Calculated properties

Sn<sub>2</sub>PbSiO<sub>8</sub> (space group Cmmm, No. 65) by DFT (r2SCAN) => hole conductivity effective mass (directional harmonic mean) 1.702 mₑ, Hill shear modulus 101.0 GPa, E<sub>VRH</sub> 260.8 GPa, ν<sub>H</sub> 0.292, longitudinal acoustic velocity (polycrystalline average) 6.849 km/s